Calculated properties

compound; symmetry; system; method; ionization energy [eV]; observed
(10-10)-oriented hexagonal diamond silicon surface; -; terminated by Si over Si, from the bulk band edges; HSE06 hybrid DFT; 4.8; Si (Fd-3m): ionisation energy 5.1 eV (photoemission threshold)
FeVMoO7; P-1; (100) surface, ending in O over O and Fe, from the bulk band edges; HSE06 hybrid DFT; 8.8; -